amorphous In-Ga-Zn oxide (In:Ga:Zn = 1:1:2), O atom (bonded to 1 In and 2 Zn; 2.82 Å from the defect) at an O vacancy holding one H (charge -1; as H on metal; the missing O was bonded to 1 In, 1 Ga and 2 Zn; nearest metals In at 1.7 Å, In at 2.1 Å, Zn at 2.2 Å, Ga at 2.7 Å and Zn at 3.2 Å)
functional: LAK on r2SCAN geometries
remark: such values missed their lab check; a learned potential made the glass; metals trap two of the electrons, and in HSE06 such forms are almost never as stable as charge +1; includes a lasting rearrangement of the glass
C_Q(¹⁷O): 3.84 MHz

AlHMe2 adsorbed on a free monolayer of MoS2, not dissociated, surface concentration 0.72E14 cm-2
functional: rev-vdW-DF2//r2SCAN+rVV10
remark: not checked against measurements; counts from the monomer, though the vapour can be largely dimers
adsorption energy (negative if bound): -0.54 eV

amorphous In-Ga oxide (In:Ga = 2:1), O atom (neighbours Ga at 1.91 Å (which has 5 O), In at 2.23 Å (6 O), In at 2.47 Å (6 O), In at 2.50 Å (6 O), In at 2.52 Å (5 O); 2.79 Å from the defect) at interstitial H (charge -1; as H on metal; nearest metals In at 1.8 Å, In at 2.2 Å, Ga at 2.3 Å, In at 2.6 Å and Ga at 3.5 Å)
functional: LAK ΔSCF on r2SCAN geometries
remark: not checked against measurements; a learned potential made the glass; usually not the lowest form at this charge; without the cell's charged background, about 0.2 eV higher per unit of positive charge
O 1s XPS binding energy shift vs. the mean over O atoms in the defect-free film: -0.24 eV

free-standing θ-Al2O3(100) slab (C2/m) with 2 cation layers, Miller indices referred to a 11.8 × 2.9 × 5.6 Å cell, clean surface
functional: one-shot HSE06 on r2SCAN+rVV10 orbitals and geometries
remark: this method missed its lab check; the k-mesh can miss a band edge
IP (bulk VBM, average of both sides): 7.96 eV

MoO2Cl2 adsorbed on the fluorinated m-HfO2(-111) surface with a surface F density of 18.3 nm⁻², not dissociated, surface concentration 0.76E14 cm-2
functional: r2SCAN+rVV10
remark: the surface is metastable, as it has a lower form; a bond of the surface opens
adsorbate net charge from Bader analysis: 0.08 e
shift in the local vacuum level above the surface upon adsorption: -0.54 eV

(100)-(2×1) Si0.5Ge0.5 with one F on each dimer atom, etch step F2(g) → F (on its neighbour Si and a further Si) + F (on its neighbour Si), with the surface's Si-Si parted (the first reaction of F2 near the Ge-Si dimer bond of (*Si)2(*SiF)GeF), Ge site, starting bonds (Å): F 1.74, Si 2.40, Si 2.41, Si 2.46, cell 1.22 nm²
functional: HSE06-D3(BJ)//r2SCAN+rVV10
remark: r2SCAN+rVV10 missed its lab check on barriers; another bond may react more easily; one random arrangement of the alloy; the saddle may be that of another motion
activation energy from the adsorbed state: 0.08 eV
transition-state energy vs. reactants at infinite separation: 0.06 eV
E_b,rev: 6.08 eV
overall activation energy, taken as the largest climb from any state to a later one: 0.08 eV

wurtzite GaN (P63mc), interstitial H, charge +1, no free-carrier scattering, averaged over directions
functional: PBEsol (partly with r2SCAN force constants) + T-matrix and Boltzmann transport
remark: the same calculation in r2SCAN missed its lab check on dopants that give free carriers; the defect's scattering is probably a little low; rough, as an atom is too loosely held to be harmonic
critical defect concentration for a 10% drop in κ_L at 300 K: 2.3e+18 per cm³
critical defect concentration for a 50% drop in κ_L at 300 K: 5.5e+19 per cm³

rhombohedral BaTiO3
functional: r2SCAN+rVV10 with PBEsol's Born charges and ε∞
remark: this method missed its lab check; the cell is polar, so this may be a frozen ferroelectric's response
static dielectric constant (at 0 K): 48.9